Calculated properties

formula  symmetry  theory  average volume per atom [A^3/atom]
LaRuIn5  P4/mmm  DFT (r2SCAN)  24.3
bismuthyl nitrate (BiO(NO<sub>3</sub>))  Aem2  r²SCAN+D4  13.3
AuCd8In15Ge8As32  I-4  r²SCAN+rVV10  26.4
NaUCl<sub>6</sub>  P-31c  r²SCAN+rVV10  28.9
TlGa<sub>15</sub>N<sub>16</sub>  Im-3m  r²SCANh  9.6
MnCo<sub>3</sub>Ge<sub>2</sub>  Pmma  DFT (r2SCAN)  12.0
Ti<sub>8</sub>C<sub>3</sub>N  R-3m  DFT (r2SCAN)  13.2
Ba<sub>2</sub>Ni<sub>2</sub>Ga  R-3m  vdW-DF-cx  28.3
ordered ZnTe<sub>0.25</sub>Se<sub>0.75</sub>  Pmm2  r²SCAN+rVV10  23.8
Ag<sub>16</sub>BiIn<sub>7</sub>B<sub>8</sub>S<sub>32</sub>  I-4  hybrid DFT (HSE06)  20.5
BiAsTe<sub>3</sub>  R3m  r²SCAN+rVV10  31.6
Nb2Au3  I4/mmm  DFT (r2SCAN)  17.4
HfZr<sub>2</sub>N<sub>2</sub>H  P-3m1  r²SCAN+rVV10  11.8
Sc<sub>5</sub>S<sub>7</sub>  C2/m  DFT-PBEsol  18.6
Ba<sub>3</sub>Hg<sub>3</sub>Bi<sub>4</sub>  I-43d  r²SCAN+rVV10  33.4
CoIrSb<sub>4</sub>C<sub>6</sub>O<sub>6</sub>F<sub>26</sub>  P1  r²SCAN+rVV10  14.8